DFT results

| compound | space group | method | formation energy [eV atom⁻¹] |
|---|---|---|---|
| intermetallic Zn$_{5}$Pb | R32 | DFT (r2SCAN) | 0.2 |